Task: estimate the r2SCAN+rVV10 result for the band of the bend of CH bonded to two C and Hf (mixed with the C-C stretch of CH bonded to two C and Hf; the 4th highest in wavenumber of 6 such; 2 modes per cell) at the reacting site before the step O-H* + (O)2Hf(C5H5)(NMe2)* → (O)3Hf(C5H5)* + HNMe2 (earlier: HfCp(NMe2)3 binds at O-H and loses NMe2 as HNMe2, then the grafted group loses NMe2 as HNMe2 to another O-H) on amorphous SiO2 surface model (OH coverage = 4.1 nm⁻²) (cell area 1.5 nm²) (remark: not checked against measurements; one small patch, and a learned potential made the glass).
Answer: infrared intensity (per cell, field normal to the surface) 52 km/mol